First-principles data

[DFT-r2SCAN] SiC (P6_3mc, hexagonal), Ni_i at the 90° C-core Shockley partial in the basal plane, 4H polytype, Burgers vector 1/3⟨1-100⟩, line along ⟨11-20⟩, glide plane (0001), core structure: glide set, with the single-period reconstruction, one defect per 12.3 Å of line (remark: this method missed its lab check in Si; the clean core has a lower form, which was corrected for): defect–dislocation binding energy at E_F = E_V + 0.51 eV, positive for attraction = 2.27 eV, defect–dislocation binding energy at E_F = E_V + 2.07 eV, positive for attraction = 2.27 eV